Computed values

RuPSe (No. 14) / r²SCAN + SOC (remark: The undoped crystal's own electrons and holes change the coefficient by 10 μV/K or more up to 10¹⁹ per cm³ at 600 K and up to 10²⁰ at 900 K, and the second set's often at heavier doping and lower temperature too. Those values hang on the gap, and on giving electrons and holes the same relaxation time. r2SCAN usually makes a gap too narrow. HSE06 gives these bands a gap of 0.81 eV) / intrinsic thermopower at 300 K: 198 μV/K / intrinsic thermopower at 600 K: 111 μV/K / intrinsic thermopower at 900 K: 83 μV/K